Calculated properties

When GaAlN2 (Pmc2_1) (-1% isotropic strain within the (001) plane) is calculated with MACE-MPA-0 (machine-learned potential), the volume is 11 Å³/atom.
We ran r2SCAN on Mg2ZnCd3Se4Te2 (P1) and found that its transverse speed of sound in a polycrystal is 1.862 km/s and its elastic Debye temperature is 202.8 K.
When Pt2SSeTe2 (Cm) is calculated with HSE12, the calculated band gap is 0.0 eV.
We ran GAM on TiMoN (Imma) and found that its density of states within about 0.2 eV of the Fermi level is 0.645 states/eV per atom.